Calculated properties

Q: What does r2SCAN on HSE06 geometries give for a vacant aluminum site in theta-Al2O3 (charge 0, spin 3/2, on the Al site with 4 O at a mean 1.77 Å, about C2 symmetry, nucleus: Al with 6 O at 1.86 to 2.03 Å, 4.35 Å from the atom with the most spin, mean of 2 alike) (remark: the ground state is unsure; the isotropic part lacks core polarization)?
A: The ²⁷Al isotropic hyperfine coupling constant is -3.81 MHz and the axial part b of the aluminum-27 hyperfine interaction (A∥ = A_iso + 2b) is 0.26 MHz.

Q: What does r2SCAN on HSE06 geometries give for a carbon-for-aluminum substitution in 2H-AlN (charge +2, spin 1/2, about Cs symmetry, nucleus: Al with 4 N at 1.86 to 1.88 Å, 1.88 Å from the atom with the most spin, mean of 2 alike) (remark: the isotropic part lacks core polarization)?
A: The ²⁷Al isotropic hyperfine coupling constant is -29.9 MHz and the axial part b of the aluminum-27 hyperfine interaction (A∥ = A_iso + 2b) is 0.96 MHz.